Crystal, Space group, Theory, Average electron effective mass [m₀]
AcCo4O8, C2/m, r2SCAN+U, 8.60
Y2CoPtO6, P2_1/c, r2SCAN+U, 2.50
BaZrF6, Cmme, r2SCAN, 9.90
Eu3P6O6N8, P-3, r2SCAN, 0.91
C26H26O8, P-1, r2SCAN+rVV10, 5.50
C14H13BrN2OS, P-1, r2SCAN+rVV10, 18.00
Cs3Nd2SmS6, C2/m, r2SCAN+rVV10, 0.50
RbMnZnH6, P-6m2, r2SCAN, 2.00
Os(NH3)4(NO)Cl3, I4mm, r2SCAN+rVV10, 3.50
Ba8Sb5Cl, I-4, r2SCAN+rVV10, 0.59
B-V2O5, -, r2SCAN, 1.40
SrZn(OH)4·H2O, P-1, r2SCAN, 0.47
Cs2Se4S, P-1, r2SCAN+rVV10, 0.59
Dy4Zr3O12, P-1, r2SCAN, 1.80
Cs2LiCaCl5, Cmc2_1, r2SCAN+rVV10, 0.99
Rb3GeF7, R-3m, r2SCAN, 0.58